Simulation summary

Formula & Symmetry & Case & Method & Remark & Result \\
\hline
Cs2NaAl3Te6 & C2/c & temperature: 300 & Boltzmann equation in PET-MAD, on a structure that the potential relaxed and DFT didn't & - & ratio of coherences' conductivity κ_C to total lattice thermal conductivity at 300 K (Boltzmann equation, machine-learned force field) 33.59 %; relative contribution of four-phonon processes to the scattering of heat-carrying modes at 300 K, from the Boltzmann transport equation with a machine-learned potential 10.1 %; phonon mean-free-path at a normalised accumulated thermal conductivity of 0.5 at 300 K (Peierls–Boltzmann equation, ML interatomic potential) 13.2 nm; MLIP lattice thermal conductivity in the a direction at 300 K from the phonon BTE 0.51 W m-1 K-1; κ_lat along the b axis at 300 K from the phonon Boltzmann equation with a machine-learned potential 0.41 W m-1 K-1; c-axis phonon thermal conductivity κ_ph at T = 300 K (Boltzmann transport equation, MLFF) 0.29 W m-1 K-1 \\
FeO6Pb2Ru & I4mm & - & HSE06 & - & computed minimum direct band gap 2.45 eV; mass per unit volume 8.51 g/cm3 \\
PbCd6O8 & Fm-3m & - & HSE06 & - & magnetic moment per atom 0.00 μB per atom \\
NiO4W & P2/c & - & HSE06, on the structure from r2SCAN+U & - & ion-clamped dielectric constant 4.94 \\
BaSrBiInO6 & P21 & wavelength: 580, thickness: 500, diameter: 5, bias: 0, gap: HSE06, bands: semilocal, shift: -0.62 & HSE06, with r2SCAN's spin-orbit correction and a shift set by hand & with an input set by hand & computed energy gap of the photodiode's absorbing layer 1.24 eV \\
AlReSi & I4mm & - & HSE06 & - & magnetic moment per atom 0.00 μB per atom \\
BaBi2OF10 & P-1 & - & HSE06 & - & computed band gap 3.08 eV \\
O5Rb3Re & P-1 & - & r2SCAN0 & without LO-TO splitting & highest Γ-point phonon frequency 932 1/cm \\